Computed values

| Compound | Symmetry | Theory | Result |
|---|---|---|---|
| Zr2N2S | P-3m1 | HSE06+SOC | undoped Seebeck coefficient (900 K) -154 μV/K |
| BaMgP₂O₇ (barium magnesium pyrophosphate) | P2₁/c, No. 14 | r²SCAN | mean phonon frequency (Ba) 99 cm-1; mean phonon frequency (Mg) 317 cm-1; mean phonon frequency (P) 645 cm-1; mean phonon frequency (O) 512 cm-1 |